DFT results

- La2NiSnO6 in P4/mmm: DFT-PBEsol ρ 7.353 g cm⁻³, mean nearest-neighbour distance 2.100 Å, cell length a 3.941 Å, c lattice constant 8.013 Å, mean distance between the tin site and the 6 closest atoms 1.993 Å
- fcc Zr: DFT-PBEsol ρ 6.801 g cm⁻³, cell length a 4.466 Å [measured: Zr (P63/mmc): density = 6490 kg/m³, or 6.49 g/cm³ (343 K)]
- AuAgPb2 in #225: DFT-PBE ρ 12.18 g cm⁻³, mean nearest-neighbour distance 3.170 Å, cell length a 7.320 Å, mean distance between the lead site and the 8 closest atoms 3.170 Å
- ordered Ge0.5Si0.5O2 in #65: DFT-PBE ρ 5.141 g cm⁻³, mean nearest-neighbour distance 1.823 Å, cell length a 6.126 Å, b lattice parameter 6.202 Å, c lattice constant 2.801 Å, mean distance between the germanium site and the 6 closest atoms 1.900 Å
- KInSn2O6 in #123: DFT-PBEsol ρ 6.197 g cm⁻³, mean nearest-neighbour distance 2.162 Å, cell length a 4.040 Å, c lattice constant 8.000 Å, mean distance between the indium site and the 12 closest atoms 2.692 Å
- fluorite-type CoSi2 in #225, +2% equibiaxial strain in (001): DFT (LDA) ρ 5.085 g cm⁻³, mean nearest-neighbour distance 2.303 Å, minimum first-shell distance around Co 2.303 Å, first-shell Co bond distance (max.) 2.303 Å, out-of-plane strain normal to (001) -2.152 % [measured: unstrained CoSi2 (Fm-3m): density = 4.9 g/cm³ (300 K)]
- TiPt2CoSi4 in Pm: DFT-PBE ρ 8.643 g cm⁻³, mean nearest-neighbour distance 2.403 Å, cell length a 5.455 Å, b lattice parameter 3.489 Å, c lattice constant 6.151 Å, β (conventional cell) 90.16 °
- Mg6Zn2PN in #123: DFT-PBE ρ 2.719 g cm⁻³, mean nearest-neighbour distance 2.414 Å, cell length a 4.664 Å, c lattice constant 9.030 Å, mean distance between the phosphorus site and the 6 closest atoms 2.386 Å
- HfWO5 in #6: DFT-PBEsol ρ 7.711 g cm⁻³, mean nearest-neighbour distance 1.895 Å, cell length a 3.875 Å, b lattice parameter 3.795 Å, c lattice constant 6.558 Å, β (conventional cell) 98.99 °
- NaLaZr2O6 in #121: DFT-PBE ρ 5.298 g cm⁻³, mean nearest-neighbour distance 2.195 Å, cell length a 5.736 Å, c lattice constant 8.388 Å, mean distance between the zirconium site and the 6 closest atoms 2.102 Å
- ordered Ti0.5Hf0.5O2 in #216, +1% equibiaxial strain in (001): DFT-PBEsol ρ 2.997 g cm⁻³, mean nearest-neighbour distance 1.827 Å, minimum first-shell distance around Hf 1.933 Å, first-shell Hf bond distance (max.) 1.933 Å, out-of-plane strain normal to (001) -1.590 % [measured: unstrained Ti0.5Hf0.5O2 (Pbcn): density = 7.21 g/cm³]
- PtPdSi in #131: DFT-PBE ρ 11.62 g cm⁻³, mean nearest-neighbour distance 2.483 Å